Formula	Symmetry	Method	K_0 [GPa]
Na₃VOS₃	No. 160	r2SCAN+rVV10	30
TaNbO₅	No. 2	r²SCAN	129
half-Heusler HfCoAs	-	r²SCAN	171
Zr₃TiO₈	No. 4	r2SCAN+rVV10	175
Cr2B5	P-3m1	r²SCAN	283
CaN₄	No. 62	GGA-PBEsol	60
Co₃RuGa₄	No. 229	GGA-PBEsol	209
HgBe₂Te₃	No. 43	r²SCAN	52